NbVMn$_{4}$ in P1 | r2SCAN meta-GGA (remark: the magnetic order is undecided) | net magnetic moment μ: 0.16 Bohr magnetons per atom
Ni$_{2}$Mo$_{3}$O$_{8}$ in P6$_{3}$mc | r2SCAN+U+rVV10 (remark: the magnetic order is undecided) | net magnetic moment μ: 0.31 Bohr magnetons per atom
Ir$_{3}$BSb in P2$_{1}$/m | r2SCAN+rVV10 | net magnetic moment μ: 0.00 Bohr magnetons per atom
MgNb3Fe2Co2Al16 in P4/mmm | r2SCAN meta-GGA | net magnetic moment μ: 0.00 Bohr magnetons per atom
La$_{2}$Mg$_{3}$Ge$_{3}$ in C2/m | r2SCAN meta-GGA | net magnetic moment μ: 0.00 Bohr magnetons per atom
alpha-TiO | r2SCAN meta-GGA (remark: the magnetic order is undecided) | net magnetic moment μ: 0.00 Bohr magnetons per atom
In$_{2}$WN$_{4}$ in I$\bar{4}$ | r2SCAN meta-GGA | net magnetic moment μ: 0.00 Bohr magnetons per atom
CsFeO$_{2}$ in Ima2 | r2SCAN+U | net magnetic moment μ: 0.00 Bohr magnetons per atom
NbV$_{2}$Se$_{6}$ in P$\bar{3}$1m | r2SCAN+rVV10 | net magnetic moment μ: 0.34 Bohr magnetons per atom
Co$_{2}$TiIn in Pmma | r2SCAN meta-GGA (remark: the magnetic order is undecided) | net magnetic moment μ: 0.58 Bohr magnetons per atom
Si3B22C4 in P1 | r2SCAN meta-GGA | net magnetic moment μ: 0.00 Bohr magnetons per atom
Co3AsP in R3m | r2SCAN+rVV10 | net magnetic moment μ: 0.00 Bohr magnetons per atom
WFe$_{3}$Co$_{8}$Ga$_{4}$ in P4/mmm | r2SCAN meta-GGA (remark: the magnetic order is undecided) | net magnetic moment μ: 1.17 Bohr magnetons per atom
BeMn$_{3}$O$_{4}$ in I$\bar{4}$2m | r2SCAN+U | net magnetic moment μ: 0.00 Bohr magnetons per atom
Ga2O(CN2)2 in Cmc21 | r2SCAN+rVV10 | net magnetic moment μ: 0.00 Bohr magnetons per atom
InTaF$_{8}$ in P$\bar{1}$ | r2SCAN+rVV10 | net magnetic moment μ: 0.00 Bohr magnetons per atom
TaC2O6 in P-4 | r2SCAN+rVV10 | net magnetic moment μ: 0.00 Bohr magnetons per atom
Cu$_{3}$P in Cmcm | r2SCAN+rVV10 | net magnetic moment μ: 0.00 Bohr magnetons per atom
TlGeSe$_{3}$ in Pbca | r2SCAN meta-GGA | net magnetic moment μ: 0.00 Bohr magnetons per atom
Ag2SiO3 in Cmc21 | r2SCAN meta-GGA | net magnetic moment μ: 0.00 Bohr magnetons per atom
AgPt$_{2}$O$_{2}$ in Imma | r2SCAN meta-GGA | net magnetic moment μ: 0.00 Bohr magnetons per atom
MnRh$_{3}$Sb$_{4}$ in Pmc2$_{1}$ | r2SCAN+rVV10 (remark: the magnetic order is undecided) | net magnetic moment μ: 0.47 Bohr magnetons per atom
Hg$_{3}$O$_{2}$(BF$_{4}$)I$_{2}$ in P2$_{1}$/c | r2SCAN+rVV10 | net magnetic moment μ: 0.00 Bohr magnetons per atom
CdGaBiSe in P6$_{3}$mc | r2SCAN+rVV10 | net magnetic moment μ: 0.00 Bohr magnetons per atom
LiCa$_{4}$AuSi$_{2}$ in I4/mcm | r2SCAN meta-GGA | net magnetic moment μ: 0.00 Bohr magnetons per atom
CsMn$_{2}$SbBr$_{2}$ in P222 | r2SCAN+rVV10 | net magnetic moment μ: 0.00 Bohr magnetons per atom
Ti$_{4}$GeN$_{3}$ in P6$_{3}$/mmc | r2SCAN meta-GGA | net magnetic moment μ: 0.00 Bohr magnetons per atom
VCo$_{3}$Be$_{2}$ in Cmcm | r2SCAN meta-GGA | net magnetic moment μ: 0.01 Bohr magnetons per atom
Mo3N4 in P21/c | r2SCAN meta-GGA | net magnetic moment μ: 0.00 Bohr magnetons per atom
Na$_{2}$OsF$_{7}$ in Fd$\bar{3}$m | r2SCAN+rVV10 | net magnetic moment μ: 0.00 Bohr magnetons per atom
YNiTiS$_{5}$ in Pbam | r2SCAN+rVV10 | net magnetic moment μ: 0.00 Bohr magnetons per atom
LaNiB in C2/m | r2SCAN meta-GGA | net magnetic moment μ: 0.00 Bohr magnetons per atom